Crystal; System; Theory; Remark; Electron barrier [eV]; Hole barrier [eV]
S substituting for Ge or Si at the NiSi0.5Ge0.5(10-1)/Si0.5Ge0.5(111) interface; 1.88×10¹⁴ per cm²; DFT-r2SCAN; "another sort of site lies lower; an idealized interface; this method failed its lab check"; 0.24; 0.36
PdS2 monolayer/Cu3Au(111); -; r2SCAN+rVV10 with HSE06 band edges; this method failed a lab check: a barrier's change between two contacts, against spectra; 0.526; 1.711
hexagonal AuSn(0001)/cubic CdSe(111)A contact; -; r2SCAN+rVV10 with HSE06 band edges; this method failed a lab check: a barrier's change between two metals on one substrate; 0.43; 0.96
Ho on Ga2AsP(110); -; r2SCAN with HSE06 band edges; "this method failed a lab check: a barrier's change between two contacts on one III–V crystal; this method failed a lab check: a barrier's change between two nitrides or other such compounds on Si or Ge; 4f levels left out"; 1.03; 0.78
hexagonal Ta4AlC3(0001)/orthorhombic SrSnO3(001) contact; -; r2SCAN+rVV10 with HSE06 band edges; this method failed a lab check: a barrier's change between two metals on one substrate; 0.03; 3.55
cubic TiC(100)/spinel ZnRh2O4(100) contact; -; r2SCAN+rVV10 with HSE06 band edges; this method failed a lab check: a barrier's change between two metals on one substrate; 1.52; 1.42
interface between a-Si0.7Hf0.3O2 and SiGe; -; r2SCAN with hybrid band edges; "a learned potential made the glass; this method failed its lab check"; 2.915; 4.651
oxygen on an interstitial interface site of a ZrSi2(010) film on Si(001); 1.69×10¹⁴ per cm²; DFT-r2SCAN; "an idealized interface; this method failed its lab check"; 0.19; 0.59